Calculated properties

When Re on Mo's site beside O on S's site in free-standing monolayer 2H-MoS2 is calculated with rev-vdW-DF2 (remark: not checked against measurements), the formation energy when neutral (from hcp Re, O2 gas, bcc Mo and α-S) is 0.67 eV. When a free-standing 2H-WSe2 monolayer containing P_Se next to V_Se in the opposite Se sublayer is calculated with r²SCAN+rVV10 (remark: a lower bound, as the guest's own compounds aren't counted; not checked against measurements), the formation energy when neutral (W-rich, with P from black P) is 2.61 eV and the formation energy when neutral (Se-rich, with P from black P) is 4.23 eV. When Y replacing one Pd atom in isolated 1L pentagonal PdSe2 is calculated with rev-vdW-DF2 (remark: a lower bound, as the guest's own compounds aren't counted; not checked against measurements), the formation energy when neutral (Se-rich, with Y from hcp Y) is -2.19 eV and the formation energy when neutral (Pd-rich, with Y from hcp Y) is -1.81 eV. We ran r²SCAN+rVV10 on a freestanding 2H-phase WS2 monolayer with one W atom replaced by Nb under 2% in-plane biaxial compression (remark: depends on the cell's size; a carrier spreads over the cell; a lower bound, as the guest's own compounds aren't counted; not checked against measurements) and found that its formation energy when neutral (W-rich, with Nb from bcc Nb) is -0.44 eV and its formation energy when neutral (S-rich, with Nb from bcc Nb) is -2.94 eV. We ran r²SCAN+rVV10 on Cr_Mo in free-standing monolayer 2H-MoTe2 (remark: not checked against measurements) and found that its formation energy when neutral (from bcc Cr and bcc Mo) is 0.68 eV. When F substitutional at the Se site of freestanding single-layer 1T-HfSe2 is calculated with rev-vdW-DF2 (remark: depends on the cell's size; a lower bound, as the guest's own compounds aren't counted; not checked against measurements), the formation energy when neutral (Hf-rich, with F from F2 gas) is -4.34 eV and the formation energy when neutral (Se-rich, with F from F2 gas) is -2.43 eV. When the Cu adatom defect in free-standing monolayer phosphorene is calculated with HSE06 (remark: not checked against measurements), the formation energy when neutral (from fcc Cu) is 1.41 eV. When vanadium on B's site in free-standing monolayer h-BN is calculated with rev-vdW-DF2 (remark: depends on the cell's size; a lower bound, as the guest's own compounds aren't counted; not checked against measurements), the formation energy when neutral (B-rich, with V from bcc V) is 4.83 eV and the formation energy when neutral (N-rich, with V from bcc V) is 2.28 eV. When NH on Se's site in free-standing monolayer 2H-MoSe2 is calculated with r²SCAN+rVV10 (remark: a lower bound, as the guest's own compounds aren't counted; not checked against measurements), the formation energy when neutral (Mo-rich, with N from N2 gas and H from H2 gas) is -1.11 eV and the formation energy when neutral (Se-rich, with N from N2 gas and H from H2 gas) is -0.08 eV. When Ni replacing one Pd atom in isolated 1L pentagonal PdS2 is calculated with HSE06 (remark: a hybrid suits the metal reservoir poorly; a lower bound, as the guest's own compounds aren't counted; not checked against measurements), the formation energy when neutral (S-rich, with Ni from fcc Ni) is -1.14 eV and the formation energy when neutral (Pd-rich, with Ni from fcc Ni) is 0.15 eV. We ran HSE06 on Cl substituting for O in free-standing monolayer SnO (remark: the same atoms are lower as another defect; not checked against measurements) and found that its formation energy when neutral (from Cl2 gas and O2 gas) is 2.72 eV. When Pd substitutional at the S site of freestanding single-layer 1T-SnS2 is calculated with r²SCAN+rVV10 (remark: a lower bound, as the guest's own compounds aren't counted; not checked against measurements), the formation energy when neutral (Sn-rich, with Pd from fcc Pd) is 1.22 eV and the formation energy when neutral (S-rich, with Pd from fcc Pd) is 1.91 eV.